[r2SCAN meta-GGA] Ga4 In1 Sb5 (Cm, monoclinic): cell parameter a = 14.58 Å, b lattice parameter = 4.398 Å, lattice parameter c = 10.77 Å, crystal density = 5.536 g/cm3, ⟨dNN⟩ = 2.671 Å, cell angle beta (conventional cell) = 119.5 deg
[DFT-LDA] S3 Se1 Sn1 Ti1 (P3m1, trigonal): E_f = -0.82 eV atom⁻¹
[vdW-DF-cx] Mo2 S3 Se1 (P3m1, trigonal), -1% [0001] uniaxial strain: cell volume per atom = 18.1 Å3/atom
[MACE-MPA-0 (machine-learned potential)] Ge1 Pt2 Si1 (P2_1/m, monoclinic): cell volume per atom = 15.9 Å3/atom
[rigid-ion Morse (force field)] cubic BaTiO3 (Pm-3m), +1.2% biaxial strain in the (001) plane: strain-induced change in total energy = 2.308 meV/atom, average in-plane normal stress (+ tensile, − compressive) = 2.363 GPa
[DFT (PBEsol)] F6 Lu1 Sc1 (P2/m, monoclinic): wavenumber of the lowest-lying optical phonon at the Brillouin zone centre (negative if imaginary) = -76.58 cm-1
[DFT (PBEsol)] Fe7CoPdNi5 (P4mm), -0.5% biaxial strain in the (001) plane: cell volume per atom = 11.1 Å3/atom
[PBE+D3(BJ)] B5 In1 P6 (Amm2, orthorhombic): E_f = 0.29 eV atom⁻¹